* orthorhombic Ti6MnCo (No. 47): DFT-LDA (remark: doubtful: it includes the strain energy of another functional's geometry) total-energy difference E − E(ordered I4/mmm) -5.921 meV per atom